Calculated properties

1. oxygen vacancy with incorporated fluorine near the interface between amorphous Al2O3 and the amorphous InGaZn4O7 beneath it, at a depth of 0.4 Å in amorphous Al2O3 from interface 2: HSE06 hybrid DFT (remark: one site in one model; a nearby site is lower; a lower state of another sort isn't counted; includes a wider rearrangement of the stack; an unsure charge correction; a lower structure may be missing; not checked against measurements) binding energy (positive if bound) relative to interstitial F 3.7 Å into the amorphous Al2O3 (Fermi level at the VBM of amorphous InGaZn4O7) 0.99 eV, binding energy (positive if bound) relative to interstitial F 3.7 Å into the amorphous Al2O3 (Fermi level at mid-gap of amorphous InGaZn4O7) 1.96 eV, binding energy (positive if bound) relative to interstitial F 3.7 Å into the amorphous Al2O3 (Fermi level at the CBM of amorphous InGaZn4O7) 1.96 eV
2. otherwise H-covered Si(001)-(2×1) with SB steps (rebonded), reaction SiH3CH3(g) → SiH2CH3* + H* (dissociative adsorption) at two neighbouring rebonded atoms at a step's foot (bare Ge and bare Ge), A = 4.73 nm² per surface cell: transition-state theory on r2SCAN+rVV10 (remark: this method missed its lab check on barriers) log10 of the rate of crossing the barrier in s⁻¹ (from the gas at 1 Torr, per free site, 400 °C) 3.6, log10 of the rate of crossing the barrier in s⁻¹ (from the gas at 1 Torr, per free site, 600 °C) 3.3, log10 of the rate of crossing the barrier in s⁻¹ (from the gas at 1 Torr, per free site, 800 °C) 3.2, log10 of the rate of crossing the barrier in s⁻¹ (from the gas at 1 Torr, per free site, 1000 °C) 3.1, log10 of the rate constant of crossing the barrier in s⁻¹ (from the adsorbed state, 400 °C) 11.0, log10 of the rate constant of crossing the barrier in s⁻¹ (from the adsorbed state, 600 °C) 11.3
3. an O vacancy holding two H in amorphous InGaZnO4 of low density (4.75 g/cm³), mean over sites: HSE06 (relaxed in HSE06) (remark: a learned potential made the glass; not checked against measurements) lowest single-hop barrier (charge 0, H moves among the metals) 0.67 eV
4. pristine AlN(10-10), surface Al atom (bonded to 3 N, and to O of the adsorbate; 0.1 Å above the adsorbate-free surface's top heavy atom) beside intact adsorbed CO2, adsorption density 1.08 nm⁻²: PBEsol ΔSCF on r2SCAN+rVV10 geometries (remark: its lab check passed, but had no case like this; its calibration, in a metal, may not carry over) core-level Al 2p3/2 binding energy (from the vacuum level of the adsorbate-free surface, calibrated to one measured line) 78.32 eV